Simulation summary

* WRu2Co (P4/mmm): MACE-MPA-0 (machine-learned potential) bulk modulus 312 GPa
* BAs (P63/mmc, No. 194): rev-vdW-DF2 bulk modulus 62 GPa [lab value: BAs (cubic, F-43m): bulk modulus 142 GPa (single crystal)]